Compound  Functional  Remark  Result
ZnTe doped to 10^19.87 cm⁻³ with phosphorus and grown at 1000 °C with the anion chemical potential a fraction 0.2 of the way from the anion-poor to the anion-rich limit  HSE (33% exact exchange) with PBEsol spin-orbit shift  -  acceptor ionisation energy 0.0447 eV
42% GaAs-alloyed AlAs:Be (N_Be = 10^17.7 cm⁻³, T_growth = 590 °C, anion share = 0.7)  HSE (33% exact exchange) with PBEsol spin-orbit shift  -  acceptor ionisation energy 0.0444 eV
AlN doped to 10^16 cm⁻³ with magnesium and grown at 1100 °C with the anion chemical potential a fraction 1 of the way from the anion-poor to the anion-rich limit  HSE (33% exact exchange)  -  acceptor ionisation energy 0.908 eV
aluminum-doped GeO₂ with a dopant concentration of 10^15.6 cm⁻³, annealed at 650 °C after growth at 900 °C, an anion share of 1 and a hydrogen partial pressure of 10^0 bar  VASP (PBEsol)  hydrogen from H2 or its compound with the anion, whichever gives it the lower chemical potential  acceptor ionisation energy 0.112 eV
CuGaO₂ doped to 10^20.7 cm⁻³ with magnesium and prepared at a growth temperature of 1000 °C, a copper share of 1 and an anion share of 0.6  HSE06 with PBEsol spin-orbit and vibrational shifts  -  acceptor ionisation energy 0.452 eV
magnesium-doped Cu₂O with a dopant concentration of 10^19.6 cm⁻³, grown at 350 °C with anion share 1 and a hydrogen partial pressure of 10^0 bar  Ours   (r²SCAN)  hydrogen from H2 or its compound with the anion, whichever gives it the lower chemical potential  acceptor ionisation energy 0.145 eV
CuAlS2, doped with 10^18.8 cm⁻³ N, grown at 650 °C with anion share 1 and copper share 1  VASP (PBEsol)  -  acceptor ionisation energy 0.215 eV; thermodynamic supersaturation 1.04 eV
WSe2, doped with 10^20 cm⁻³ Nb, grown at 675 °C with anion share 0.6 and 10^−0.5 bar of hydrogen, annealed at 650 °C  HSE06 with charged-cell correction  -  acceptor ionisation energy 0.139 eV
zinc-doped GaSb with a dopant concentration of 10^18.83 cm⁻³, annealed at 400 °C after growth at 400 °C, an anion share of 0.6 and a hydrogen partial pressure of 10^−1 bar  HSE (33% exact exchange) with Kumagai-Oba correction  -  acceptor ionisation energy 0.0106 eV
lithium-doped ZnO with a dopant concentration of 10^18 cm⁻³, annealed at 1050 °C after growth at 1050 °C, an anion share of 1 and a hydrogen partial pressure of 10^0 bar  VASP (PBEsol with hybrid band edges)  hydrogen from H2 or its compound with the anion, whichever gives it the lower chemical potential  acceptor ionisation energy 0.400 eV
gallium-doped GeO₂ containing 25 mol% SnO₂, with a dopant concentration of 10^15 cm⁻³, after growth in 10^0 bar of hydrogen at 1000 °C and anion share 1 followed by annealing at 1000 °C  VASP (PBEsol with hybrid band edges)  hydrogen from H2 or its compound with the anion, whichever gives it the lower chemical potential  acceptor ionisation energy 0.311 eV
as-grown cubic BN with 10^19.4 cm⁻³ Be doping (growth conditions: 1000 °C, anion share 1)  VASP (PBEsol)  -  acceptor ionisation energy 0.174 eV
CdTe with 8% MgTe, doped with 10^17 cm⁻³ Li, grown at 1000 °C with anion share 0.65  HSE (33% exchange) with PBEsol spin-orbit shift  -  acceptor ionisation energy 0.0624 eV
GaN doped to 10^15.8 cm⁻³ with magnesium and grown at 1400 °C with the anion chemical potential a fraction 1 of the way from the anion-poor to the anion-rich limit  VASP (PBEsol with hybrid band edges)  -  acceptor ionisation energy 0.529 eV
4H-SiC crystal grown in hydrogen (10^−1 bar, 1700 °C, anion share 1) with Al incorporated at 10^18.3 cm⁻³ and then heat-treated at 1200 °C  HSE06 defect energies with charge correction  hydrogen from H2 or its compound with the anion, whichever gives it the lower chemical potential  acceptor ionisation energy 0.213 eV
ZnTe doped to 10^17 cm⁻³ with phosphorus and grown at 900 °C with the anion chemical potential a fraction 0.4 of the way from the anion-poor to the anion-rich limit  HSE (33% exchange) with PBEsol spin-orbit shift  -  acceptor ionisation energy 0.0447 eV
zinc-doped InP with a dopant concentration of 10^18.3 cm⁻³, annealed at 475 °C after growth at 475 °C, an anion share of 0.33 and a hydrogen partial pressure of 10^−1 bar  HSE (33% exact exchange) defect calculations  -  acceptor ionisation energy 0.0341 eV
CuScO2, doped with 10^19.98 cm⁻³ Mg, grown at 350 °C with anion share 0.7 and copper share 1 and 10^−0.5 bar of hydrogen, annealed at 350 °C  HSE06 with PBEsol spin-orbit and vibrational shifts  hydrogen from H2 or its compound with the anion, whichever gives it the lower chemical potential  acceptor ionisation energy 0.256 eV
20% CuBr-alloyed CuI:S (N_S = 10^16.5 cm⁻³, T_growth = 350 °C, anion share = 0.81)  HSE (33% exact exchange) with PBEsol spin-orbit shift  -  acceptor ionisation energy 0.400 eV
beryllium-doped BAs with a dopant concentration of 10^19.2 cm⁻³, annealed at 900 °C after growth at 900 °C, an anion share of 0.2 and a hydrogen partial pressure of 10^−2 bar  HSE06 (33% exact exchange in cubic BN) with charge corrections  -  acceptor ionisation energy 0.0488 eV
WS₂ doped to 10^20.67 cm⁻³ with niobium and grown at 1100 °C with the anion chemical potential a fraction 0.9 of the way from the anion-poor to the anion-rich limit  HSE06 with charged-cell correction  -  acceptor ionisation energy 0.177 eV
beryllium-doped Ga₂O₃ with a dopant concentration of 10^16 cm⁻³, annealed at 750 °C after growth at 750 °C, an anion share of 1 and a hydrogen partial pressure of 10^0 bar  Ours   (r²SCAN)  hydrogen from H2 or its compound with the anion, whichever gives it the lower chemical potential  acceptor ionisation energy 0.385 eV
GaP, doped with 10^16.8 cm⁻³ Mg, grown at 850 °C with anion share 0.8  HSE (33% exact exchange) with charged-cell correction  -  acceptor ionisation energy 0.0392 eV
GaAs with 20% GaP, doped with 10^17.23 cm⁻³ Be, grown at 1000 °C with anion share 0.57 and 10^−1 bar of hydrogen, annealed at 550 °C  Ours   (r²SCAN)  -  acceptor ionisation energy 0.0240 eV; thermodynamic supersaturation -1.51 eV